Calculations on Mg2Cd3S3Te2 (#160) with r²SCAN+D3(BJ) yield an E_f of -0.94 eV/atom.
With r²SCAN+D3(BJ)+SOC, we obtain for WIr5Al4 intermetallic (#123) (remark: doubtful: it includes the strain energy of another functional's geometry) an E_f of -0.85 eV/atom.
Calculations on ScIrGa (Pnma) with r²SCAN+rVV10 (remark: doubtful: it includes the strain energy of another functional's geometry) yield an E_f of -0.96 eV/atom.
With PET-OMAD-S (machine-learned potential), we obtain for K4ZnCdPbSn (#8) an E_f of -0.16 eV/atom.
Calculations on the strontium ruthenium oxide SrRu2O6 (#162) with r²SCAN+rVV10 (remark: doubtful: it includes the strain energy of another functional's geometry) yield an E_f of -1.65 eV/atom.
With PBEsol, we obtain for the barium calcium ruthenium oxide BaCaRu2O6 (#31) (remark: doubtful: a missing or small moment may come from starting with too little spin, or none) an E_f of -1.87 eV/atom.
With PBEsol, we obtain for TaTi3Co12 (Immm) an E_f of -0.20 eV/atom.
Calculations on YNbSe4 (C2/c) with r²SCAN-L (remark: doubtful: it includes the strain energy of another functional's geometry) yield an E_f of -1.24 eV/atom.
Calculations on the vanadium aluminum selenide V4AlSe8 (#216) with PET-OMat-S (machine-learned potential) yield an E_f of -0.77 eV/atom.
Calculations on PdTeSe (P21/m) with PET-OMat-S (machine-learned potential) yield an E_f of -0.32 eV/atom.
With HSE06, we obtain for Ba3AlN3 (P63/m) (remark: doubtful: it includes the strain energy of another functional's geometry) an E_f of -0.74 eV/atom.
With rVV10, we obtain for PtSe2 (R-3m) an E_f of -0.34 eV/atom.
Calculations on Hg2SiS4 (#121) with LDA (remark: doubtful: it includes the strain energy of another functional's geometry) yield an E_f of -0.48 eV/atom.
With PBEsol, we obtain for AgInSeTe (#9) an E_f of -0.29 eV/atom.
With PET-MAD-S 1.6 (machine-learned potential), we obtain for MoIr3 (P63/mmc) an E_f of -0.36 eV/atom.
With vdW-DF, we obtain for Ni10PbSiAs2 (#139) (remark: doubtful: it includes the strain energy of another functional's geometry) an E_f of 0.03 eV/atom.